DFT results

At the r2SCAN+rVV10 shifted to the HSE06 gap level, Ba3AlAs3 [Cmce] shows a refractive index at 589 nm (along a) of 3.42, a refractive index at 589 nm (along b) of 3.39 and a refractive index at 589 nm (along c) of 3.36.
According to r2SCAN+U+rVV10 shifted to the HSE06 gap, KLiVCl6 [C2] has a refractive index at 589 nm (at 36° from c) of 1.92, a refractive index at 589 nm (at 37° from a) of 1.98 and a refractive index at 589 nm (along b) of 1.99.